r²SCAN+rVV10 predicts that the etch step (*P)2(*PCl)GaCl → the surface without it + GaCl(g) (GaCl leaving; once the site has reacted with 1 Cl2) on clean (110) surface of GaP (in-plane supercell area: 1.25 nm2) (remark: it's only for a move to another site; the saddle may be that of another motion) has a Ga-P distance at the transition state (a bond that the reaction breaks, shortest of 3) of 2.98 Å, a Ga-P distance at the transition state (a bond that the reaction breaks, longest of 3) of 5.24 Å and a lower bound on the transition state's imaginary frequency of 171 cm-1.